First-principles data

crystal; space group; case; theory; remark; result
CaPtGa; Pnma; r2SCAN structure, axes b < a < c; PBEsol + Boltzmann transport with a constant mean free path; "the same calculation in r2SCAN missed its lab check; the mean Hall coefficient's sign depends on the scattering that is assumed; so anisotropic that a polycrystal's value can lie far from the mean"; "initial slope dρ_H/dB of the ordinary Hall resistivity for B ∥ a at 295 K (negative if electron-like) 1.42 ×10⁻¹⁰ m³/C; ordinary RH (B ∥ b, B → 0, 295 K) -2.43 ×10⁻¹⁰ m³/C; ordinary part of the weak-field Hall coefficient at 295 K for H//c (RH < 0 if electron-like) 0.710 ×10⁻¹⁰ m³/C; direction-averaged ordinary low-field Hall coefficient RH at 295 K (negative for electrons) -0.099 ×10⁻¹⁰ m³/C"
SnP; I4mm; r2SCAN structure; LAK + Boltzmann transport with a constant mean free path; "the same calculation in r2SCAN missed its lab check; so anisotropic that a polycrystal's value can lie far from the mean"; "initial slope dρ_H/dB of the ordinary Hall resistivity for B ∥ a at 295 K (negative if electron-like) -2.85 ×10⁻¹⁰ m³/C; ordinary part of the weak-field Hall coefficient at 295 K for H//c (RH < 0 if electron-like) -2.85 ×10⁻¹⁰ m³/C; direction-averaged ordinary low-field Hall coefficient RH at 295 K (negative for electrons) -2.85 ×10⁻¹⁰ m³/C"
LuNi₄As₂; P4₂/mnm, tetragonal; crystal structure from r2SCAN; LAK + Boltzmann transport with a constant mean free path; "the same calculation in r2SCAN missed its lab check; the mean Hall coefficient's sign depends on the scattering that is assumed; so anisotropic that a polycrystal's value can lie far from the mean"; "initial slope dρ_H/dB of the ordinary Hall resistivity for B ∥ a at 295 K (negative if electron-like) -2.45 ×10⁻¹⁰ m³/C; ordinary part of the weak-field Hall coefficient at 295 K for H//c (RH < 0 if electron-like) 0.765 ×10⁻¹⁰ m³/C; direction-averaged ordinary low-field Hall coefficient RH at 295 K (negative for electrons) -1.38 ×10⁻¹⁰ m³/C"
Al₄Ca; I4/mmm, tetragonal; crystal structure from r2SCAN; HSE06 + Boltzmann transport with a constant relaxation time; "the same calculation in r2SCAN missed its lab check on Hall coefficients for a constant mean free path; the mean Hall coefficient's sign depends on the scattering that is assumed; so anisotropic that a polycrystal's value can lie far from the mean"; "initial slope dρ_H/dB of the ordinary Hall resistivity for B ∥ a at 295 K (negative if electron-like) 3.09 ×10⁻¹⁰ m³/C; ordinary part of the weak-field Hall coefficient at 295 K for H//c (RH < 0 if electron-like) 0.747 ×10⁻¹⁰ m³/C; direction-averaged ordinary low-field Hall coefficient RH at 295 K (negative for electrons) 2.31 ×10⁻¹⁰ m³/C"
tetragonal pentamolybdenum trisilicide; I4/mcm, tetragonal; crystal structure from r2SCAN; r²SCAN + spin-orbit coupling + Boltzmann transport with a constant mean free path; the same calculation in r2SCAN missed its lab check; "initial slope dρ_H/dB of the ordinary Hall resistivity for B ∥ a at 295 K (negative if electron-like) -2.79 ×10⁻¹⁰ m³/C; ordinary part of the weak-field Hall coefficient at 295 K for H//c (RH < 0 if electron-like) 0.961 ×10⁻¹⁰ m³/C; direction-averaged ordinary low-field Hall coefficient RH at 295 K (negative for electrons) -1.54 ×10⁻¹⁰ m³/C"
BaOs₄Sb₁₂ skutterudite; -; crystal structure from r2SCAN; LAK + Boltzmann transport with a constant relaxation time; the same calculation in r2SCAN missed its lab check on Hall coefficients for a constant mean free path; ordinary RH at 295 K (low-field limit, negative if electron-like) 8.00 ×10⁻¹⁰ m³/C
L12 Mg3In; Pm-3m; r2SCAN structure; r²SCAN + spin-orbit coupling + Boltzmann transport with a constant relaxation time; "the same calculation in r2SCAN missed its lab check on Hall coefficients for a constant mean free path; the mean Hall coefficient's sign depends on the scattering that is assumed"; ordinary RH at 295 K (low-field limit, negative if electron-like) 0.050 ×10⁻¹⁰ m³/C
Au₂Ga; Cmc2₁, orthorhombic; r2SCAN-relaxed structure, a < c < b; r²SCAN + spin-orbit coupling + Boltzmann transport with a constant relaxation time; the same calculation in r2SCAN missed its lab check on Hall coefficients for a constant mean free path; "initial slope dρ_H/dB of the ordinary Hall resistivity for B ∥ a at 295 K (negative if electron-like) -4.64 ×10⁻¹⁰ m³/C; ordinary RH (B ∥ b, B → 0, 295 K) 0.559 ×10⁻¹⁰ m³/C; ordinary part of the weak-field Hall coefficient at 295 K for H//c (RH < 0 if electron-like) 4.07 ×10⁻¹⁰ m³/C; direction-averaged ordinary low-field Hall coefficient RH at 295 K (negative for electrons) -0.003 ×10⁻¹⁰ m³/C"
parkerite-type Ni₃Bi₂Se₂; -; crystal structure from r²SCAN, lattice constants ordered c < b < a; r²SCAN + Boltzmann transport with a constant mean free path; "this method missed its lab check; the bands' parts of the mean Hall coefficient nearly cancel, so unequal scattering could change even its sign"; direction-averaged ordinary low-field Hall coefficient RH at 295 K (negative for electrons) 1.57 ×10⁻¹⁰ m³/C
cubic zirconium monophosphide; -; crystal structure from r2SCAN; r²SCAN + spin-orbit coupling + Boltzmann transport with a constant relaxation time; the same calculation in r2SCAN missed its lab check on Hall coefficients for a constant mean free path; ordinary RH at 295 K (low-field limit, negative if electron-like) -2.06 ×10⁻¹⁰ m³/C
CaRh₂Ge₂; I4/mmm, tetragonal; crystal structure from r2SCAN; r²SCAN + Boltzmann transport with a constant relaxation time; "this method missed its lab check on Hall coefficients for a constant mean free path; the mean Hall coefficient's sign depends on the scattering that is assumed"; "initial slope dρ_H/dB of the ordinary Hall resistivity for B ∥ a at 295 K (negative if electron-like) 4.03 ×10⁻¹⁰ m³/C; ordinary part of the weak-field Hall coefficient at 295 K for H//c (RH < 0 if electron-like) -0.542 ×10⁻¹⁰ m³/C; direction-averaged ordinary low-field Hall coefficient RH at 295 K (negative for electrons) 2.50 ×10⁻¹⁰ m³/C"
CaBe2Ge2-type YIr₂Si₂; -; crystal structure from r2SCAN; LAK + Boltzmann transport with a constant mean free path; "the same calculation in r2SCAN missed its lab check; so anisotropic that a polycrystal's value can lie far from the mean"; "initial slope dρ_H/dB of the ordinary Hall resistivity for B ∥ a at 295 K (negative if electron-like) 4.23 ×10⁻¹⁰ m³/C; ordinary part of the weak-field Hall coefficient at 295 K for H//c (RH < 0 if electron-like) -0.157 ×10⁻¹⁰ m³/C; direction-averaged ordinary low-field Hall coefficient RH at 295 K (negative for electrons) 2.77 ×10⁻¹⁰ m³/C"
La₂Ni₅C₃; P4/mbm, tetragonal; crystal structure from r2SCAN; PBEsol + Boltzmann transport with a constant relaxation time; the same calculation in r2SCAN missed its lab check on Hall coefficients for a constant mean free path; "initial slope dρ_H/dB of the ordinary Hall resistivity for B ∥ a at 295 K (negative if electron-like) 51.2 ×10⁻¹⁰ m³/C; ordinary part of the weak-field Hall coefficient at 295 K for H//c (RH < 0 if electron-like) 64.1 ×10⁻¹⁰ m³/C; direction-averaged ordinary low-field Hall coefficient RH at 295 K (negative for electrons) 55.5 ×10⁻¹⁰ m³/C"
ZrCu5; F-43m; r2SCAN structure; HSE06 + Boltzmann transport with a constant relaxation time; "the same calculation in r2SCAN missed its lab check on Hall coefficients for a constant mean free path; the mean Hall coefficient's sign depends on the scattering that is assumed"; ordinary RH at 295 K (low-field limit, negative if electron-like) -1.35 ×10⁻¹⁰ m³/C
Sc₃Ni₄Ge₄; Immm, orthorhombic; r2SCAN-relaxed structure, a < b < c; HSE06 + Boltzmann transport with a constant mean free path; the same calculation in r2SCAN missed its lab check; "initial slope dρ_H/dB of the ordinary Hall resistivity for B ∥ a at 295 K (negative if electron-like) -1.87 ×10⁻¹⁰ m³/C; ordinary RH (B ∥ b, B → 0, 295 K) 0.524 ×10⁻¹⁰ m³/C; ordinary part of the weak-field Hall coefficient at 295 K for H//c (RH < 0 if electron-like) -0.402 ×10⁻¹⁰ m³/C; direction-averaged ordinary low-field Hall coefficient RH at 295 K (negative for electrons) -0.584 ×10⁻¹⁰ m³/C"
Rh₆Sn₅B₂; P6̄2m, hexagonal; crystal structure from r2SCAN; HSE06 + Boltzmann transport with a constant relaxation time; the same calculation in r2SCAN missed its lab check on Hall coefficients for a constant mean free path; "initial slope dρ_H/dB of the ordinary Hall resistivity for B ∥ a at 295 K (negative if electron-like) 1.86 ×10⁻¹⁰ m³/C; ordinary part of the weak-field Hall coefficient at 295 K for H//c (RH < 0 if electron-like) -2.75 ×10⁻¹⁰ m³/C; direction-averaged ordinary low-field Hall coefficient RH at 295 K (negative for electrons) 0.326 ×10⁻¹⁰ m³/C"
PdAsS; P2₁3, cubic; crystal structure from r2SCAN; HSE06 + Boltzmann transport with a constant relaxation time; "the same calculation in r2SCAN missed its lab check on Hall coefficients for a constant mean free path; the mean Hall coefficient's sign depends on the scattering that is assumed"; ordinary RH at 295 K (low-field limit, negative if electron-like) -4.57 ×10⁻¹⁰ m³/C
NbGa₃; I4/mmm, tetragonal; crystal structure from r2SCAN; r²SCAN + spin-orbit coupling + Boltzmann transport with a constant relaxation time; the same calculation in r2SCAN missed its lab check on Hall coefficients for a constant mean free path; "initial slope dρ_H/dB of the ordinary Hall resistivity for B ∥ a at 295 K (negative if electron-like) -30.9 ×10⁻¹⁰ m³/C; ordinary part of the weak-field Hall coefficient at 295 K for H//c (RH < 0 if electron-like) 68.1 ×10⁻¹⁰ m³/C; direction-averaged ordinary low-field Hall coefficient RH at 295 K (negative for electrons) 2.08 ×10⁻¹⁰ m³/C"
ZrAu₃; Pmmn, orthorhombic; r2SCAN-relaxed structure, a < c < b; HSE06 + Boltzmann transport with a constant relaxation time; "the same calculation in r2SCAN missed its lab check on Hall coefficients for a constant mean free path; the mean Hall coefficient's sign depends on the scattering that is assumed; so anisotropic that a polycrystal's value can lie far from the mean"; "initial slope dρ_H/dB of the ordinary Hall resistivity for B ∥ a at 295 K (negative if electron-like) -2.98 ×10⁻¹⁰ m³/C; ordinary RH (B ∥ b, B → 0, 295 K) -1.08 ×10⁻¹⁰ m³/C; ordinary part of the weak-field Hall coefficient at 295 K for H//c (RH < 0 if electron-like) -1.65 ×10⁻¹⁰ m³/C; direction-averaged ordinary low-field Hall coefficient RH at 295 K (negative for electrons) -1.90 ×10⁻¹⁰ m³/C"
Sr₃Sn₅; Cmcm, orthorhombic; relaxed using the r2SCAN functional, b the shortest axis and c the longest; HSE06 + Boltzmann transport with a constant relaxation time; the same calculation in r2SCAN missed its lab check on Hall coefficients for a constant mean free path; "initial slope dρ_H/dB of the ordinary Hall resistivity for B ∥ a at 295 K (negative if electron-like) 0.613 ×10⁻¹⁰ m³/C; ordinary RH (B ∥ b, B → 0, 295 K) 1.65 ×10⁻¹⁰ m³/C; ordinary part of the weak-field Hall coefficient at 295 K for H//c (RH < 0 if electron-like) -2.68 ×10⁻¹⁰ m³/C; direction-averaged ordinary low-field Hall coefficient RH at 295 K (negative for electrons) -0.141 ×10⁻¹⁰ m³/C"
Ir₄Si₅; P2₁/m, monoclinic; relaxed using the r2SCAN functional, b the shortest axis and c the longest; r²SCAN + spin-orbit coupling + Boltzmann transport with a constant relaxation time; "the same calculation in r2SCAN missed its lab check on Hall coefficients for a constant mean free path; so anisotropic that a polycrystal's value can lie far from the mean"; direction-averaged ordinary low-field Hall coefficient RH at 295 K (negative for electrons) -6.20 ×10⁻¹⁰ m³/C
BaCu₂Ga; R3̄m, rhombohedral; crystal structure from r2SCAN; PBEsol + Boltzmann transport with a constant mean free path; "the same calculation in r2SCAN missed its lab check; so anisotropic that a polycrystal's value can lie far from the mean"; "initial slope dρ_H/dB of the ordinary Hall resistivity for B ∥ a at 295 K (negative if electron-like) 0.780 ×10⁻¹⁰ m³/C; ordinary part of the weak-field Hall coefficient at 295 K for H//c (RH < 0 if electron-like) 3.92 ×10⁻¹⁰ m³/C; direction-averaged ordinary low-field Hall coefficient RH at 295 K (negative for electrons) 1.83 ×10⁻¹⁰ m³/C"
BaGa₂H₂; P3̄m1, trigonal; crystal structure from r2SCAN; r²SCAN + spin-orbit coupling + Boltzmann transport with a constant relaxation time; "the same calculation in r2SCAN missed its lab check on Hall coefficients for a constant mean free path; its Fermi surface is small, so slight doping could change this greatly; the mean Hall coefficient's sign depends on the scattering that is assumed"; "initial slope dρ_H/dB of the ordinary Hall resistivity for B ∥ a at 295 K (negative if electron-like) -84.3 ×10⁻¹⁰ m³/C; ordinary part of the weak-field Hall coefficient at 295 K for H//c (RH < 0 if electron-like) 419 ×10⁻¹⁰ m³/C; direction-averaged ordinary low-field Hall coefficient RH at 295 K (negative for electrons) 83.6 ×10⁻¹⁰ m³/C"
ZrBi; Cmcm, orthorhombic; r2SCAN-relaxed structure, a < b < c; LAK + Boltzmann transport with a constant mean free path; the same calculation in r2SCAN missed its lab check; "initial slope dρ_H/dB of the ordinary Hall resistivity for B ∥ a at 295 K (negative if electron-like) -0.364 ×10⁻¹⁰ m³/C; ordinary RH (B ∥ b, B → 0, 295 K) 5.85 ×10⁻¹⁰ m³/C; ordinary part of the weak-field Hall coefficient at 295 K for H//c (RH < 0 if electron-like) 9.27 ×10⁻¹⁰ m³/C; direction-averaged ordinary low-field Hall coefficient RH at 295 K (negative for electrons) 4.92 ×10⁻¹⁰ m³/C"
CaZnGe; P6₃/mmc, hexagonal; crystal structure from r2SCAN; PBEsol + Boltzmann transport with a constant relaxation time; "the same calculation in r2SCAN missed its lab check on Hall coefficients for a constant mean free path; the mean Hall coefficient's sign depends on the scattering that is assumed"; "initial slope dρ_H/dB of the ordinary Hall resistivity for B ∥ a at 295 K (negative if electron-like) 16.0 ×10⁻¹⁰ m³/C; ordinary part of the weak-field Hall coefficient at 295 K for H//c (RH < 0 if electron-like) 151 ×10⁻¹⁰ m³/C; direction-averaged ordinary low-field Hall coefficient RH at 295 K (negative for electrons) 60.8 ×10⁻¹⁰ m³/C"
fcc Ir; Fm-3m; -; RPBE + Boltzmann transport with electron-phonon scattering; the same calculation in r2SCAN missed its lab check on Hall coefficients for a constant mean free path; "ordinary RH at 295 K (low-field limit, negative if electron-like) 0.450 ×10⁻¹⁰ m³/C; phonon-limited Hall mobility μH at 295 K 9.0 cm²/Vs"
CaGa₄; I4/mmm, tetragonal; crystal structure from r2SCAN; r²SCAN + spin-orbit coupling + Boltzmann transport with a constant relaxation time; "the same calculation in r2SCAN missed its lab check on Hall coefficients for a constant mean free path; so anisotropic that a polycrystal's value can lie far from the mean"; "initial slope dρ_H/dB of the ordinary Hall resistivity for B ∥ a at 295 K (negative if electron-like) 1.96 ×10⁻¹⁰ m³/C; ordinary part of the weak-field Hall coefficient at 295 K for H//c (RH < 0 if electron-like) 4.73 ×10⁻¹⁰ m³/C; direction-averaged ordinary low-field Hall coefficient RH at 295 K (negative for electrons) 2.88 ×10⁻¹⁰ m³/C"
HfAu; P4/nmm; r2SCAN structure; r²SCAN + spin-orbit coupling + Boltzmann transport with a constant mean free path; "the same calculation in r2SCAN missed its lab check; a component's sign depends on the scattering that is assumed"; "initial slope dρ_H/dB of the ordinary Hall resistivity for B ∥ a at 295 K (negative if electron-like) 0.945 ×10⁻¹⁰ m³/C; ordinary part of the weak-field Hall coefficient at 295 K for H//c (RH < 0 if electron-like) 1.22 ×10⁻¹⁰ m³/C; direction-averaged ordinary low-field Hall coefficient RH at 295 K (negative for electrons) 1.04 ×10⁻¹⁰ m³/C"
filled skutterudite Co₄SnSb₁₂; -; crystal structure from r2SCAN; HSE06 + Boltzmann transport with a constant mean free path; the same calculation in r2SCAN missed its lab check; ordinary RH at 295 K (low-field limit, negative if electron-like) -3.75 ×10⁻¹⁰ m³/C
Hf₂Pd; Fd3̄m, cubic; crystal structure from r2SCAN; LAK + Boltzmann transport with a constant mean free path; "the same calculation in r2SCAN missed its lab check; it has a gap, or nearly one, in some functional, so may be no metal"; ordinary RH at 295 K (low-field limit, negative if electron-like) 10.0 ×10⁻¹⁰ m³/C
Nb2CP; P63/mmc; r2SCAN structure; HSE06 + Boltzmann transport with a constant mean free path; the same calculation in r2SCAN missed its lab check; "initial slope dρ_H/dB of the ordinary Hall resistivity for B ∥ a at 295 K (negative if electron-like) -1.06 ×10⁻¹⁰ m³/C; ordinary part of the weak-field Hall coefficient at 295 K for H//c (RH < 0 if electron-like) -1.18 ×10⁻¹⁰ m³/C; direction-averaged ordinary low-field Hall coefficient RH at 295 K (negative for electrons) -1.10 ×10⁻¹⁰ m³/C"
Ti2Sn3; Cmce; r2SCAN structure, axes a < c < b; r²SCAN + Boltzmann transport with a constant relaxation time; "this method missed its lab check on Hall coefficients for a constant mean free path; the mean Hall coefficient's sign depends on the scattering that is assumed; so anisotropic that a polycrystal's value can lie far from the mean"; "initial slope dρ_H/dB of the ordinary Hall resistivity for B ∥ a at 295 K (negative if electron-like) -2.36 ×10⁻¹⁰ m³/C; ordinary RH (B ∥ b, B → 0, 295 K) -3.82 ×10⁻¹⁰ m³/C; ordinary part of the weak-field Hall coefficient at 295 K for H//c (RH < 0 if electron-like) -13.4 ×10⁻¹⁰ m³/C; direction-averaged ordinary low-field Hall coefficient RH at 295 K (negative for electrons) -6.53 ×10⁻¹⁰ m³/C"